Computed values

sodium cadmium manganese chloride (Na2CdMnCl6) (space group No. 146) by LDA → ΔHf -1.46 eV/atom